DFT results

triclinic C8H10N2O6 [P1], +2.4% [100] uniaxial strain / PET-MAD-S 1.6+D3(BJ) (machine-learned potential) / E(ε) − E(0): 0.247 meV/atom / uniaxial stress (tension positive): 0.373 GPa
tetragonal Hf2Sn intermetallic [I4/mmm], +1.5% isotropic strain within the (001) plane / DFT (PBEsol) / average Fermi velocity: 3.345 10⁵ m/s / E(ε) − E(0): 6.327 meV/atom / average in-plane stress (tensile positive): 3.108 GPa
tetragonal Pt5Pd intermetallic [P4/mmm] / HSE06 hybrid DFT / E_f: -0.01 eV atom⁻¹
tetragonal LaTa2Sn2 intermetallic [I4/mmm], lattice fixed to that of LaTa2Ge2 / HSE06 hybrid DFT / DOS within ~0.2 eV of E_F: 0.239 states/eV per atom
orthorhombic strontium lead silicide (SrPbSi) [Pnma] / MACE-MPA-0 (machine-learned potential) / lowest zone-centre optic mode frequency (negative when imaginary): 39.26 cm^-1
tetragonal neptunium telluride (Np2Te5) [P42/nmc] / optB86b-vdW / DOS within ~0.4 eV of E_F: 1.774 states/eV per atom / spin polarization near E_F: 87.99 %
CSe2 [P42/mnm], at 6 GPa / DFT-LDA (remark: without LO-TO splitting) / ω_max(Γ): 1298 cm^-1
cubic hafnium oxysulfide (HfOS) [P213], -1.5% [001] uniaxial strain / HSE06@PBE / calculated minimum direct energy gap: 4.857 eV
Sn4S6SeTe [P3m1], on the lattice of Zr4S6SeTe / rev-vdW-DF2 / DOS within ~0.4 eV of E_F: 0.204 states/eV per atom
Rh3CuAl4 [P4/mmm] / DFT (PBEsol) / E_f: -0.88 eV atom⁻¹
tetragonal IrTi, uniaxially strained by -2.4% along [001], zero transverse strain / DFT (PBEsol) / DOS within ~0.2 eV of E_F: 0.960 states/eV per atom / average Fermi velocity: 4.336 10⁵ m/s / uniaxial stress (tension positive): -9.128 GPa
BiFeO3 [P4mm] / MN15-L / maximum site-projected spin moment: 4.129 Bohr magnetons; vs expt.: BiFeO3 (perovskite, R3c): ordered moment = 3.7 μB (for Fe, neutron diffraction)